Computed values

tetragonal Te3Ti in P4/mmm | GGA-PBEsol | volume: 27.5 A^3/atom
monoclinic MnSe4Ti in C2/m | GGA-PBEsol | electronic density of states near the Fermi level (within about 0.2 eV): 0.386 states/eV per atom | electron spin polarization in an energy window around EF: 29.11 % | maximum atom-resolved spin moment: 3.272 μB